When the (0001) face of rhombohedral elemental bismuth (R-3m) (3.8 Å film) is calculated with DFT (PBEsol), the E_vac − E_CBM is 4.23 eV.
We ran HSE06@PBE on the (100) face of CNa4O6Zr (C2) (9.3 Å film) and found that its E_vac − E_CBM is 1.28 eV.
When a (100) film of Mg2Ge3O8 (about 10 Å thick (on the ordered crystal's own axes), with Sn for the outermost Mg) is calculated with HSE06@PBE, the E_vac − E_CBM is 2.33 eV.
We ran HSE06@PBE on the (110) face of orthorhombic tridymite (silicon(IV) oxide) (C2221) (8.7 Å film) and found that its E_vac − E_CBM is 2.60 eV. Experiment gives SiO2 (phase not stated) an electron affinity of 0.9 eV.
When the (11-20) face of Al2AsP (R3m) (11.8 Å film) is calculated with HSE06@PBE, the E_vac − E_CBM is 4.17 eV.
We ran HSE06@PBE on the (0001) face of lutetium oxide fluoride (LuOF) (R-3m) (12.4 Å film) and found that its E_vac − E_CBM is 1.72 eV.
When the (001) surface of Li4NF (I41/a) (7.4 Å film) is calculated with DFT (PBEsol), the E_vac − E_CBM is 1.53 eV.
When the (100) surface of PbGeSSe (Pmn21) (6.1 Å film) is calculated with revTPSS, the E_vac − E_CBM is 3.96 eV.
When the (001) face of rocksalt magnesium monosulfide (Fm-3m) (7.8 Å film) is calculated with HSE06@PBE, the E_vac − E_CBM is 2.39 eV.
We ran DFT (PBEsol) on a (11-20) thin film of gallium monophosphide (GaP) (about 8 Å thick, with N for the outermost P) and found that its E_vac − E_CBM is 4.31 eV.
When the (11-20) face of MgTe2Zn (R3m) (6.6 Å film) is calculated with DFT (PBEsol), the E_vac − E_CBM is 3.64 eV.
We ran DFT (PBEsol) on a sheet of BiSbTe3 and found that its E_vac − E_CBM is 4.36 eV.